Computed values

InAlSb2 [Cm] was studied in DFT-PBE, where its ΔEf equals 0.04 eV/atom.

BiTaO4 [I41/amd] was studied in PW91, where its ΔEf equals -2.23 eV/atom.

Within DFT (LDA), SiIn [I-4m2] is found to have a ΔEf of 0.35 eV/atom.

PbCdSeTe [R3m] was studied in DFT-PBEsol (remark: doubtful: it includes the strain energy of another functional's geometry), where its ΔEf equals -0.38 eV/atom.

In3AuP4 [Pmmm] was studied in DFT-PBEsol, where its ΔEf equals 0.22 eV/atom.

Within DFT-r2SCAN, ordered NiZnP0.5As0.5 [P4mm] (remark: doubtful: it includes the strain energy of another functional's geometry) is found to have a ΔEf of -0.06 eV/atom.

Sr3RuCoO7 [I4mm] was studied in PBE+U, where its ΔEf equals -2.35 eV/atom.

Within PBE+U, LiNi2PbF9 [C2/c] is found to have a ΔEf of -2.30 eV/atom.

Pb2TiSnO6 [Amm2] was studied in TPSS (remark: doubtful: it includes the strain energy of another functional's geometry), where its ΔEf equals -1.95 eV/atom.

Within DFT (LDA), In6P4SbAs [Pm] (remark: doubtful: it includes the strain energy of another functional's geometry) is found to have a ΔEf of -0.16 eV/atom.

Within MACE-MPA-0 (machine-learned potential), CaTaFe4 [F-43m] is found to have a ΔEf of 0.14 eV/atom.

HfTaNbC3 [P-3m1] (P-3m1 site ordering, fraction of unlike pairs = 0%) was studied in optB88-vdW (remark: doubtful: it includes the strain energy of another functional's geometry), where its ΔEf equals -0.81 eV/atom.